First-principles data

According to PBE+D3, 2H-SiC (P63mc) (started as wurtzite) has a C33 of 539.8 GPa, a C44 of 153.8 GPa, a relative energy E$_{rel}$ (reference: P63mc structure) of 3.92 meV per atom, a Hill-averaged Poisson ratio of 0.166, a H$_V$ (empirical estimate) of 28.35 GPa and a longitudinal sound velocity v$_l$ (polycrystalline) of 12.10 km s⁻¹. In the lab, SiC (alpha, P63mc) shows a Knoop hardness of 2480 kgf/mm², or 24.32 GPa (abrasive grade, about 98% SiC). In the lab, SiC (phase not stated) shows a Poisson's ratio of 0.16 (ceramic, hot-pressed) and a longitudinal speed of sound of 13.06 km/s.